Calculated properties

trigonal TiSi3C4 (space group P3m1), (11-20) facet, 7.8 Å slab / HSE06 hybrid DFT / ionization potential: 5.31 eV
hexagonal diamond (C) / GFN1-xTB (tight binding) / calculated band gap: 5.72 eV; vs experiment: C (phase not stated): band gap = 5.4 eV